Computed values

LaAuAl (C2/m) by DFT-HSE06 (remark: doubtful: it includes the strain energy of another functional's geometry) => enthalpy of formation -0.7 eV per atom
Rb2NaInI4 (P2/m), -0.75% (100) biaxial strain by DFT-r2SCAN => frequency of the lowest Γ-point optical mode (negative values denote imaginary frequencies) 24.57 cm⁻¹, relative permittivity ε_r (electronic contribution, averaged over directions) 3.415, n_avg (long-wavelength limit, mean over directions) 1.848
SrAs2SeS3 (P1) by PET-OMAD-S (machine-learned potential) => bulk modulus B_0 14 GPa
VMnGa (I4mm), cell parameters taken from VMnAl by DFT-PBEsol => density of states within about 0.2 eV of the Fermi energy 1.058 states/eV per atom, average electron speed at the Fermi level 2.056 10⁵ m/s
Ba3Sc2Cu2O5S2 (I4/mmm) by DFT-r2SCAN => frequency of the lowest Γ-point optical mode (negative values denote imaginary frequencies) 43.62 cm⁻¹, relative permittivity ε_r (electronic contribution, averaged over directions) 5.350, n_avg (long-wavelength limit, mean over directions) 2.313, optical anisotropy Δn (n_e − n_o) -0.108
Ba4TeSI2 (P2/m) by DFT-r2SCAN => a-axis length 8.364 Å, b lattice parameter 4.788 Å, unit cell dimension c 8.557 Å, crystallographic density D_x 4.926 g/cc, avg. NN distance r_NN 3.316 Å, lattice angle β of the conventional cell 108.7 degrees
Zr3NiAuCuAl3 (P-6) by PET-OMat-S (machine-learned potential) => bulk modulus B_0 123 GPa
ordered Rb0.5K0.5ClF (Cmcm) by PET-MAD-S 1.6 (machine-learned potential) => bulk modulus B_0 24 GPa
half-Heusler TiPtGe, +3% biaxial (110) strain at constant perpendicular cell length by DFT-PBEsol (remark: without LO-TO splitting) => highest-frequency Γ mode without LO–TO splitting 224 cm⁻¹
YScCS (R3m) by DFT-HSE06 (remark: without LO-TO splitting) => highest-frequency Γ mode without LO–TO splitting 511 cm⁻¹
SrAuSi3 (I4mm) by SOGGA => density of states within about 0.2 eV of the Fermi energy 0.251 states/eV per atom
SrMg2PtGe (I4mm) by PET-OMat-S (machine-learned potential) => C44 20.22 GPa, Poisson's ratio ν_H in the Hill approximation 0.321, longitudinal wave velocity of the polycrystalline aggregate 3.859 km s⁻¹, shear sound speed (polycrystalline) 1.982 km s⁻¹, θ_D from elastic constants 232.4 K
K4SeSO6 (P3m1) by r2SCAN+D3(BJ) (remark: doubtful) => harmonic average of the effective mass of holes over crystal directions 6.176 m_e
Cu3PSSe3 (Cm) by TASK => CBM effective mass 0.42 m_e
ordered Ga0.4Al0.6Sb (C2) by DFT-r2SCAN (remark: without LO-TO splitting) => highest-frequency Γ mode without LO–TO splitting 315 cm⁻¹
Ag3BiSe4 (C2/m) by rev-vdW-DF2 => density of states within about 0.2 eV of the Fermi energy 0.388 states/eV per atom
YGaCO (R-3m) by MACE-MPA-0 (machine-learned potential) => C44 62.81 GPa, Poisson's ratio ν_H in the Hill approximation 0.282, longitudinal wave velocity of the polycrystalline aggregate 6.282 km s⁻¹, shear sound speed (polycrystalline) 3.461 km s⁻¹, θ_D from elastic constants 480.5 K
ZnTaNO2 (I4/mcm) by DFT-r2SCAN => crystallographic density D_x 8.542 g/cc, avg. NN distance r_NN 2.068 Å, a-axis length 5.312 Å, unit cell dimension c 8.056 Å, average distance from Zn to its 8 nearest neighbors 2.505 Å
Mg5ZnO6 (P-3m1) by PET-MAD-S 1.6+D3(BJ) (machine-learned potential) => κ_l,avg (300 K) 16.98 W/m·K, κ_L (⊥ c, 300 K) 20.03 W/m·K, c-axis phonon thermal conductivity κ_ph at T = 300 K 10.88 W/m·K, orientation-averaged phonon thermal conductivity at 300 K for isotopically pure material 18.15 W/m·K
LaZnSn2Si (I4mm) by r2SCAN-L => density of states within about 0.2 eV of the Fermi energy 0.370 states/eV per atom
ordered MgSnP1.5As0.5 (C2) by SOGGA (remark: doubtful) => relative permittivity ε_r (electronic contribution, averaged over directions) 9.974, n_avg (long-wavelength limit, mean over directions) 3.158
WNi3Cu2 (P4/mmm) by DFT-PBEsol => C33 237.6 GPa, C44 149.5 GPa, orientationally averaged unscreened plasma frequency 4.897 eV, unscreened plasma energy in the basal plane 5.057 eV, c-axis Drude plasma frequency 4.562 eV, product of resistivity and electron mean free path, averaged over directions 8.691 10⁻¹⁶ Ω m²
Ba3MgO4 (P6_3/mmc) by DFT-r2SCAN => enthalpy of formation -2.4 eV per atom
Ti2GaN (R-3m) by AM05 => density of states within about 0.2 eV of the Fermi energy 0.418 states/eV per atom, average electron speed at the Fermi level 3.361 10⁵ m/s